First-principles data

compound	symmetry	method	D(E) averaged from about 0.2 eV below to about 0.2 eV above EF [states/eV per atom]
La3RuSi	Pm-3m	AM05	0.567